DFT results

Si migration along the Σ9 (114)[1-10] symmetric tilt GB of bcc Mo
functional: RPBE
remark: the same calculation in r2SCAN missed its lab check
migration barrier of the Si_Mo–V_Mo complex in the [1-10] direction: 1.20 eV
migration barrier of the Si_Mo–V_Mo complex in the [22-1] direction: 2.22 eV
activation energy for migration of the Si interstitial or interstitialcy along [1-10]: 1.14 eV